Computed values

Q: What does hybrid DFT (HSE06) give for orthorhombic In<sub>4</sub>PAsSb<sub>2</sub> (Aem2)?
A: The calculated band gap is 0.33 eV.

Task: estimate the r2SCAN+D3(BJ) result for trigonal HfSnSe<sub>4</sub> (P-3m1) (biaxially strained by +1% in the (0001) plane).
Answer: lowest optical phonon at the zone centre (negative if imaginary) 20.59 cm⁻¹